DFT results

According to PBEsol ΔSCF on r2SCAN+rVV10 geometries, a C atom (bonded to 3 H and N; one of 2 alike) of intact adsorbed HNMe2 on dehydrated amorphous SiO2 with strained, exposed Si sites and 1.4 free OH/nm² (coverage 0.69 per nm²) (remark: its lab check passed, but had no case like this; one small patch, and a learned potential made the glass; the surface is metastable, as it has a lower form) has a C 1s binding energy (referenced to the vacuum level of the adsorbate-free surface, calibrated to one measured line) of 292.47 eV. At the r2SCAN+rVV10 level, the reaction N-H* + MgCp2 → N-Mg(C5H5)* + CpH (first ligand exchange) on AlN(10-10) with Al-NH2 and N-H surface groups, one on each top Al and N atom (0.93 nm² cell) shows a R(H-C) in the transition-state geometry, new bond of 1.23 Å, a R(Mg-N) in the transition-state geometry, new bond of 2.09 Å, a TS bond length of the N–H bond that is cleaved of 1.66 Å, a TS bond length r(Mg–C), shortest of 5 bonds broken in the reaction of 2.52 Å, a length of the longest of 5 scissile Mg–C bonds in the TS geometry of 3.32 Å and a lower bound on the imaginary mode frequency at the first-order saddle point of 374 1/cm. According to r²SCAN, cubic Ir (space group Fm-3m, cubic) (under a constant hydrostatic tension of 2 GPa) has a length of lattice vector a of 3.850 Å. At the r2SCAN+rVV10 level, FE PbTiO3 (tetragonal, P4mm, (001) orientation) between the Rh-terminated faces of two RhAl(001) electrodes shorted together (17 cation planes thick, ending in TiO2, CsCl-type RhAl strained to fit the film, abrupt single-domain model, planes counted from the interface that the polarization points away from) (remark: not checked against measurements; the electrode is strained by up to 7.8%) shows a local density of states at the Fermi energy in cation plane 1 of 0.12 per eV per cation, a local density of states at the Fermi energy in cation plane 2 of 0.0092 per eV per cation, a local density of states at the Fermi energy in cation plane 3 of 0.0045 per eV per cation, a local density of states at the Fermi energy in cation plane 4 of 0.00023 per eV per cation, a local density of states at the Fermi energy in cation plane 5 of 0.00013 per eV per cation and a local density of states at the Fermi energy in cation plane 6 of 5.6e-06 per eV per cation. According to PBEsol, the Σ11 (77-1)/(-5-57)[1-10] asymmetric tilt grain boundary in diamond-cubic Si (remark: from thin grains and few k-points, so it can be tenths of an eV off; a lower structure may exist; may depend on the cell's size) has a topmost occupied level with respect to the bulk VBM of -0.11 eV and a lowest unoccupied level with respect to the bulk conduction band bottom of -0.02 eV. At the HISS level, an O vacancy with added H near the interface of SiO2 on 4H-SiC(11-20) (0.6 Å into the amorphous SiO2 from interface 1) (remark: one site in one model; a metastable level in HSE06; the passivant doesn't stay bonded at the defect; the same calculation in HSE06 missed its lab check) shows an E(+1/0) − E_V in terms of the 4H-SiC valence band edge of 1.98 eV and an E(0/-1) − E_V in terms of the 4H-SiC valence band edge of 2.10 eV. At the PBE0-D3(BJ) level, the gas-phase reaction P(NMe2)3 + HF → PF(NMe2)2 + HNMe2 (remark: not checked against measurements) shows a ΔH_298K for the reaction of -45.2 kJ/mol and an entropy of reaction at 298 K and 1 bar of 42 J/(mol K). At the optB88-vdW//r2SCAN+rVV10 level, the reaction HfCp2Cl2 → C10H9Cl2Hf* + H* (by C-H scission; HfCp2Cl2 = dichlorobis(cyclopentadienyl)hafnium) on clean copper (111) surface (0.88 nm² cell) (remark: r2SCAN+rVV10 missed its lab check on barriers) shows an activation barrier relative to the adsorbed state of 1.60 eV and an energy of the transition state with respect to the separated reactants of 0.67 eV.